harmonic transition-state theory on RPBE//rev-vdW-DF2 gives NiSi(111), Ni/Si-terminated: cyclo[C(CH2CH3)CH2CH2CH2CH]* → cyclo[C(CH2CH3)CH2CH2CHCH]* + H* a decadic logarithm of the forward rate coefficient in s⁻¹ at 200 °C of 1.4, a decadic logarithm of the forward rate coefficient in s⁻¹ at 300 °C of 3.5, a decadic logarithm of the forward rate coefficient in s⁻¹ at 400 °C of 5.0, a log₁₀(k_−1/s⁻¹), reverse step, per site with θ = 1 for each reacting adsorbate, T = 300 °C of -1.6 and a log10 of the reactive uptake coefficient per gas-surface collision at T = 300 °C of -13.8.
harmonic transition-state theory on optB88-vdW//rev-vdW-DF2 predicts that the reaction Co(EtCp)2* + H* → Co(EtCp)* + EtCpH* on Al/Co-terminated CoAl(110) (EtCpH: 1-ethylcyclopentadiene) (remark: the same calculation in rev-vdW-DF2 missed its lab check on barriers; DFT didn't follow the whole path) has a log10 of the forward rate coefficient in s⁻¹ per surface site at 200 °C, for unit coverages of the reactants of 0.3, a log10 of the forward rate coefficient in s⁻¹ per surface site at 300 °C, for unit coverages of the reactants of 2.6, a log10 of the forward rate coefficient in s⁻¹ per surface site at 400 °C, for unit coverages of the reactants of 4.2 and a log₁₀(k_−1/s⁻¹), reverse step, per site with θ = 1 for each reacting adsorbate, T = 300 °C of -5.6.
harmonic transition-state theory on rev-vdW-DF2 predicts that the splitting of the adsorbed amidinate complex Al(N(CH3)2)(Me-amd) into Al(Me-amd) and N(CH3)2 adsorbates on NiAl(110) terminated by aluminum and nickel (Me-amd: N,N'-dimethylacetamidinate) (remark: this method missed its lab check on barriers) has a decadic logarithm of the forward rate coefficient in s⁻¹ at 200 °C of 2.5, a decadic logarithm of the forward rate coefficient in s⁻¹ at 300 °C of 4.4, a decadic logarithm of the forward rate coefficient in s⁻¹ at 400 °C of 5.8 and a log₁₀(k_−1/s⁻¹), reverse step, per site with θ = 1 for each reacting adsorbate, T = 300 °C of 11.2.
harmonic transition-state theory on rev-vdW-DF2 gives C2H4_ad → 2 CH2_ad on Ru(0001) (remark: this method missed its lab check on barriers) a decadic logarithm of the forward rate coefficient in s⁻¹ at 200 °C of 3.8, a decadic logarithm of the forward rate coefficient in s⁻¹ at 300 °C of 5.5, a decadic logarithm of the forward rate coefficient in s⁻¹ at 400 °C of 6.7, a log₁₀(k_−1/s⁻¹), reverse step, per site with θ = 1 for each reacting adsorbate, T = 300 °C of 3.1 and a log10 of the reactive uptake coefficient per gas-surface collision at T = 300 °C of 0.0.
harmonic transition-state theory on rev-vdW-DF2 predicts that the reaction Ir(C2H4)2(Cp)* + H* → Ir(C2H4)2* + CpH* on Ir(111) (remark: this method missed its lab check on barriers; the path may rise further; only an estimate, as no saddle converged) has a log10 of the forward rate coefficient in s⁻¹ per surface site at 200 °C, for unit coverages of the reactants of 1.1, a log10 of the forward rate coefficient in s⁻¹ per surface site at 300 °C, for unit coverages of the reactants of 3.2, a log10 of the forward rate coefficient in s⁻¹ per surface site at 400 °C, for unit coverages of the reactants of 4.7 and a log₁₀(k_−1/s⁻¹), reverse step, per site with θ = 1 for each reacting adsorbate, T = 300 °C of -16.8.
harmonic transition-state theory on RPBE//rev-vdW-DF2 gives CH3CH(C)CH3* -> CH3C(C)CH3* + H* on γ-TiAl(110) with Al termination a decadic logarithm of the forward rate coefficient in s⁻¹ at 200 °C of 4.8, a decadic logarithm of the forward rate coefficient in s⁻¹ at 300 °C of 6.4, a decadic logarithm of the forward rate coefficient in s⁻¹ at 400 °C of 7.4 and a log₁₀(k_−1/s⁻¹), reverse step, per site with θ = 1 for each reacting adsorbate, T = 300 °C of 5.6.
harmonic transition-state theory on RPBE//rev-vdW-DF2 predicts that the reaction Sc(Me-amd)3* + H* → Sc(Me-amd)2* + HMe-amd* on Al/Sc-terminated Al3Sc(111) (HMe-amd: N,N'-dimethylacetamidine, Me-amd: N,N'-dimethylacetamidinate) (remark: the saddle is only one stage's, and another may be higher; DFT didn't follow the whole path) has a log10 of the forward rate coefficient in s⁻¹ per surface site at 200 °C, for unit coverages of the reactants of 0.4, a log10 of the forward rate coefficient in s⁻¹ per surface site at 300 °C, for unit coverages of the reactants of 2.7, a log10 of the forward rate coefficient in s⁻¹ per surface site at 400 °C, for unit coverages of the reactants of 4.3 and a log₁₀(k_−1/s⁻¹), reverse step, per site with θ = 1 for each reacting adsorbate, T = 300 °C of 3.5.
harmonic transition-state theory on optB88-vdW//rev-vdW-DF2 gives the RhCl(PF3)2* → Rh(PF3)2* + Cl* step on the Si-terminated RhSi(011) slab (MnP prototype, axes b < a < c) (remark: the same calculation in rev-vdW-DF2 missed its lab check on barriers; the barrier may be too low, as DFT didn't follow the whole path; it probably has a faster way to split) a decadic logarithm of the forward rate coefficient in s⁻¹ at 200 °C of 7.2, a decadic logarithm of the forward rate coefficient in s⁻¹ at 300 °C of 8.1, a decadic logarithm of the forward rate coefficient in s⁻¹ at 400 °C of 8.8, a log₁₀(k_−1/s⁻¹), reverse step, per site with θ = 1 for each reacting adsorbate, T = 300 °C of 3.3 and a log10 of the reactive uptake coefficient per gas-surface collision at T = 300 °C of 0.0.
harmonic transition-state theory on rev-vdW-DF2 gives the reaction BH3* + Cl* → BH2* + HCl* on Mo(110) precovered with 5.3 Cl per nm² (1.12 nm² cell) (remark: this method missed its lab check on clean surfaces' barriers; the layer rearranges into a higher form than its reference, and a lower one may exist) a log10 of the forward rate coefficient in s⁻¹ per surface site at 200 °C, for unit coverages of the reactants of -6.8, a log10 of the forward rate coefficient in s⁻¹ per surface site at 300 °C, for unit coverages of the reactants of -3.1 and a log10 of the forward rate coefficient in s⁻¹ per surface site at 400 °C, for unit coverages of the reactants of -0.5.
harmonic transition-state theory on RPBE//rev-vdW-DF2 gives the reaction CH3C(N)(O)N* → CH3C(N)N* + O* on Cu(111) a decadic logarithm of the forward rate coefficient in s⁻¹ at 200 °C of 11.1, a decadic logarithm of the forward rate coefficient in s⁻¹ at 300 °C of 11.4, a decadic logarithm of the forward rate coefficient in s⁻¹ at 400 °C of 11.7 and a log₁₀(k_−1/s⁻¹), reverse step, per site with θ = 1 for each reacting adsorbate, T = 300 °C of 0.0.
harmonic transition-state theory on r2SCAN+rVV10//rev-vdW-DF2 predicts that the reaction cyclo[CH(SiCl3)CHCHCHCH]* → cyclo[CH(SiCl2)CHCHCHCH]* + Cl* on Si-terminated tetragonal MoSi2(112) (remark: the same calculation in rev-vdW-DF2 missed its lab check on barriers) has a decadic logarithm of the forward rate coefficient in s⁻¹ at 200 °C of -5.6, a decadic logarithm of the forward rate coefficient in s⁻¹ at 300 °C of -2.1, a decadic logarithm of the forward rate coefficient in s⁻¹ at 400 °C of 0.4 and a log10 of the reactive uptake coefficient per gas-surface collision at T = 300 °C of -4.1.
harmonic transition-state theory on RPBE//rev-vdW-DF2 predicts that N2_ad → 2 N_ad on Rh(111) with a preadsorbed N layer of 6.0 atoms nm⁻² (A = 1.01 nm²) (remark: the layer has a lower arrangement that the search missed) has a decadic logarithm of the forward rate coefficient in s⁻¹ at 200 °C of -23.3, a decadic logarithm of the forward rate coefficient in s⁻¹ at 300 °C of -17.2, a decadic logarithm of the forward rate coefficient in s⁻¹ at 400 °C of -12.9 and a common logarithm of the reaction probability per surface collision from the gas phase at 300 °C, layer blocking not included of -32.3.
harmonic transition-state theory on RPBE//rev-vdW-DF2 predicts that the splitting of adsorbed Ta(NH3)Br into adsorbed Ta(NH2)Br and one hydrogen adatom on the nitrogen-terminated (10-11) plane of epsilon-phase TaN has a decadic logarithm of the forward rate coefficient in s⁻¹ at 200 °C of 6.4, a decadic logarithm of the forward rate coefficient in s⁻¹ at 300 °C of 7.3, a decadic logarithm of the forward rate coefficient in s⁻¹ at 400 °C of 8.0 and a log₁₀(k_−1/s⁻¹), reverse step, per site with θ = 1 for each reacting adsorbate, T = 300 °C of -4.7.
harmonic transition-state theory on rev-vdW-DF2 gives the bond scission of adsorbed SiClCH₃ that gives CH₃* and SiCl* on the Si-terminated (110) surface of Mo₃Si (remark: this method missed its lab check on barriers) a decadic logarithm of the forward rate coefficient in s⁻¹ at 200 °C of -0.5, a decadic logarithm of the forward rate coefficient in s⁻¹ at 300 °C of 1.8, a decadic logarithm of the forward rate coefficient in s⁻¹ at 400 °C of 3.4 and a log₁₀(k_−1/s⁻¹), reverse step, per site with θ = 1 for each reacting adsorbate, T = 300 °C of 3.0.
harmonic transition-state theory on r2SCAN+rVV10//rev-vdW-DF2 predicts that the reaction SiF2* → SiF* + F* on Si-terminated C54-TiSi2(111) precovered with 17.6 Si per nm² (1.36 nm² cell) (remark: the same calculation in rev-vdW-DF2 missed its lab check on clean surfaces' barriers; the surface itself rearranges; the layer rearranges into a lower form than its reference; the layer has a lower arrangement that the search missed; the barrier may be far too high, as the path may not begin at the reactant's lowest pose; the search may have missed a lower arrangement of the layer) has a decadic logarithm of the forward rate coefficient in s⁻¹ at 200 °C of -3.7, a decadic logarithm of the forward rate coefficient in s⁻¹ at 300 °C of -0.8, a decadic logarithm of the forward rate coefficient in s⁻¹ at 400 °C of 1.2 and a log₁₀(k_−1/s⁻¹), reverse step, per site with θ = 1 for each reacting adsorbate, T = 300 °C of 1.2.
harmonic transition-state theory on RPBE//rev-vdW-DF2 predicts that surface decomposition of SiH2* to SiH* + H* on the Si termination of TaSi2(10-12) has a decadic logarithm of the forward rate coefficient in s⁻¹ at 200 °C of 13.0, a decadic logarithm of the forward rate coefficient in s⁻¹ at 300 °C of 13.1, a decadic logarithm of the forward rate coefficient in s⁻¹ at 400 °C of 13.1 and a log₁₀(k_−1/s⁻¹), reverse step, per site with θ = 1 for each reacting adsorbate, T = 300 °C of 11.2.
harmonic transition-state theory on r2SCAN+rVV10//rev-vdW-DF2 predicts that the reaction Ni(Me-amd)* → Ni(CH3NC(CH3)NCH2)* + H* on Ni(111) (Me-amd: N,N'-dimethylacetamidinate) (remark: the same calculation in rev-vdW-DF2 missed its lab check on barriers) has a decadic logarithm of the forward rate coefficient in s⁻¹ at 200 °C of 6.4, a decadic logarithm of the forward rate coefficient in s⁻¹ at 300 °C of 7.6, a decadic logarithm of the forward rate coefficient in s⁻¹ at 400 °C of 8.5 and a log₁₀(k_−1/s⁻¹), reverse step, per site with θ = 1 for each reacting adsorbate, T = 300 °C of 5.0.
harmonic transition-state theory on optB88-vdW//rev-vdW-DF2 gives CH3CCH* → CH2CCH* + H* on the Al-terminated θ-CuAl2(001) surface (remark: the same calculation in rev-vdW-DF2 missed its lab check on barriers) a decadic logarithm of the forward rate coefficient in s⁻¹ at 200 °C of 2.1, a decadic logarithm of the forward rate coefficient in s⁻¹ at 300 °C of 3.8, a decadic logarithm of the forward rate coefficient in s⁻¹ at 400 °C of 5.1, a log₁₀(k_−1/s⁻¹), reverse step, per site with θ = 1 for each reacting adsorbate, T = 300 °C of 4.5 and a log10 of the reactive uptake coefficient per gas-surface collision at T = 300 °C of 0.0.
harmonic transition-state theory on optB88-vdW//rev-vdW-DF2 gives the formation of CHOH* and H* from CH2OH* on the Mo/N-terminated β-Mo2N(001) slab (remark: the same calculation in rev-vdW-DF2 missed its lab check on barriers; the program warned about an electronic state) a decadic logarithm of the forward rate coefficient in s⁻¹ at 200 °C of 6.1, a decadic logarithm of the forward rate coefficient in s⁻¹ at 300 °C of 7.3, a decadic logarithm of the forward rate coefficient in s⁻¹ at 400 °C of 8.2 and a log₁₀(k_−1/s⁻¹), reverse step, per site with θ = 1 for each reacting adsorbate, T = 300 °C of 7.1.
harmonic transition-state theory on r2SCAN+rVV10//rev-vdW-DF2 predicts that the surface reaction RuO(OH)_ads → RuO_ads + OH_ads on RuAl(100), Al termination (remark: the same calculation in rev-vdW-DF2 missed its lab check on barriers) has a decadic logarithm of the forward rate coefficient in s⁻¹ at 200 °C of 3.7, a decadic logarithm of the forward rate coefficient in s⁻¹ at 300 °C of 5.2, a decadic logarithm of the forward rate coefficient in s⁻¹ at 400 °C of 6.3 and a log₁₀(k_−1/s⁻¹), reverse step, per site with θ = 1 for each reacting adsorbate, T = 300 °C of 8.4.
harmonic transition-state theory on RPBE//rev-vdW-DF2 predicts that the reaction Ni(CH2CHCH2)(Cp)* + H* → Ni(CH2CHCH2)* + CpH* on Ni-terminated δ-Ni2Si(100) (axes b < a < c) has a log10 of the forward rate coefficient in s⁻¹ per surface site at 200 °C, for unit coverages of the reactants of 5.6, a log10 of the forward rate coefficient in s⁻¹ per surface site at 300 °C, for unit coverages of the reactants of 6.8, a log10 of the forward rate coefficient in s⁻¹ per surface site at 400 °C, for unit coverages of the reactants of 7.7 and a log₁₀(k_−1/s⁻¹), reverse step, per site with θ = 1 for each reacting adsorbate, T = 300 °C of 2.0.
harmonic transition-state theory on RPBE//rev-vdW-DF2 gives the reaction WCl* → W* + Cl* on W(110) a decadic logarithm of the forward rate coefficient in s⁻¹ at 200 °C of 4.3, a decadic logarithm of the forward rate coefficient in s⁻¹ at 300 °C of 5.7, a decadic logarithm of the forward rate coefficient in s⁻¹ at 400 °C of 6.7 and a log₁₀(k_−1/s⁻¹), reverse step, per site with θ = 1 for each reacting adsorbate, T = 300 °C of 9.0.
harmonic transition-state theory on RPBE//rev-vdW-DF2 predicts that the reaction Al(N(CH3)2)2(CH3)* → Al(N(CH3)2)2* + CH3* on Al-terminated Al3Ti(110) has a decadic logarithm of the forward rate coefficient in s⁻¹ at 200 °C of 6.9, a decadic logarithm of the forward rate coefficient in s⁻¹ at 300 °C of 8.1, a decadic logarithm of the forward rate coefficient in s⁻¹ at 400 °C of 8.9, a log₁₀(k_−1/s⁻¹), reverse step, per site with θ = 1 for each reacting adsorbate, T = 300 °C of 7.3 and a log10 of the reactive uptake coefficient per gas-surface collision at T = 300 °C of -3.5.
harmonic transition-state theory on optB88-vdW//rev-vdW-DF2 gives the surface reaction Ta(CH3)F4_ads → TaF4_ads + CH3_ads on Al3Ta(110), Al termination (remark: the same calculation in rev-vdW-DF2 missed its lab check on barriers) a decadic logarithm of the forward rate coefficient in s⁻¹ at 200 °C of 9.5, a decadic logarithm of the forward rate coefficient in s⁻¹ at 300 °C of 10.1, a decadic logarithm of the forward rate coefficient in s⁻¹ at 400 °C of 10.4 and a log₁₀(k_−1/s⁻¹), reverse step, per site with θ = 1 for each reacting adsorbate, T = 300 °C of 7.7.
harmonic transition-state theory on r2SCAN+rVV10//rev-vdW-DF2 predicts that the reaction acac* → CH3C(O)CHC(CH2)O* + H* on Pt(111) (acac: acetylacetonate) (remark: the same calculation in rev-vdW-DF2 missed its lab check on barriers) has a decadic logarithm of the forward rate coefficient in s⁻¹ at 200 °C of 7.8, a decadic logarithm of the forward rate coefficient in s⁻¹ at 300 °C of 8.8, a decadic logarithm of the forward rate coefficient in s⁻¹ at 400 °C of 9.5 and a log₁₀(k_−1/s⁻¹), reverse step, per site with θ = 1 for each reacting adsorbate, T = 300 °C of 3.6.
harmonic transition-state theory on RPBE//rev-vdW-DF2 predicts that hydrogen transfer from cyclo[C(CH2)CHCHCHCH]* to the Sc/Si-terminated ScSi(010) surface (forming cyclo[C(CH2)CCHCHCH]* + H*, axes c < a < b) has a decadic logarithm of the forward rate coefficient in s⁻¹ at 200 °C of -4.3, a decadic logarithm of the forward rate coefficient in s⁻¹ at 300 °C of -1.3, a decadic logarithm of the forward rate coefficient in s⁻¹ at 400 °C of 0.8, a log₁₀(k_−1/s⁻¹), reverse step, per site with θ = 1 for each reacting adsorbate, T = 300 °C of 3.4 and a log10 of the reactive uptake coefficient per gas-surface collision at T = 300 °C of -1.3.